Simulation summary

Q: What does DFT (PBEsol) give for rhombohedral Mg2Zn2Se3Te (R3m)?
A: The K_0 is 51 GPa.

Task: estimate the HSE06 hybrid DFT result for Al3Co2 (P-3m1).
Answer: K_0 156 GPa

Task: estimate the PET-OMAD-S (machine-learned potential) result for HfPdSi (Pnma).
Answer: K_0 165 GPa

Task: estimate the DFT (PBEsol) result for Al3B3As4Sb2 (P3m1).
Answer: K_0 80 GPa

Task: estimate the PET-MAD-S 1.6 (machine-learned potential) result for Zr5Zn (P-62m).
Answer: K_0 83 GPa

Q: What does DFT (PBEsol) give for tetragonal NaCuC2 (P4/mmm)?
A: The K_0 is 46 GPa.

Task: estimate the N12 result for tetragonal ZrNbZn (I4mm).
Answer: K_0 125 GPa

Task: estimate the optB88-vdW result for trigonal NbPtS2Se2 (P-3m1).
Answer: K_0 42 GPa

Task: estimate the MACE-MPA-0 (machine-learned potential) result for CaLaPdAu (F-43m).
Answer: K_0 57 GPa

Task: estimate the DFT (PBEsol) result for tetragonal ordered Rb1.5K0.5S (P-4m2).
Answer: K_0 18 GPa

Q: What does HISS give for LaPd4Zn (Cmmm)?
A: The K_0 is 122 GPa.

Q: What does DFT (PBEsol) give for trigonal Ga5AlP3Sb3 (P3m1)?
A: The K_0 is 64 GPa.

Q: What does SevenNet-0 (machine-learned potential) give for orthorhombic HfNbNi (Ima2)?
A: The K_0 is 160 GPa.

Task: estimate the GFN1-xTB (tight binding) result for tetragonal Pb4CdTe5 (I4/m).
Answer: K_0 75 GPa

Task: estimate the PET-OMat-S (machine-learned potential) result for tetragonal YScIn2N4 (P4/mmm).
Answer: K_0 157 GPa

Q: What does MACE-MPA-0 (machine-learned potential) give for rhombohedral RbKBaSnI6 (R3)?
A: The K_0 is 15 GPa.

Task: estimate the DFT (PBEsol) result for hexagonal SnCo3Ge2 (P6/mmm).
Answer: K_0 171 GPa

Task: estimate the DFT (PBEsol) result for orthorhombic Hf3WO8 (Immm).
Answer: K_0 235 GPa

Task: estimate the DFT (PBEsol) result for trigonal CdHg4Zn3S8 (P3m1).
Answer: K_0 64 GPa

Task: estimate the DFT (PBEsol) result for orthorhombic Nb6Cd3Ag (Amm2).
Answer: K_0 130 GPa

Task: estimate the PET-OMAD-S (machine-learned potential) result for trigonal HfTe2 (P-3m1).
Answer: K_0 27 GPa

Q: What does DFT (PBEsol) give for trigonal BaLaPt2Zn2 (P-3m1)?
A: The K_0 is 69 GPa.

Task: estimate the EAM (force field) result for tetragonal PtPd2Au (P4/mmm).
Answer: K_0 214 GPa

Task: estimate the DFT (PBEsol) result for trigonal Mg2Pd3Ga (P-3m1).
Answer: K_0 125 GPa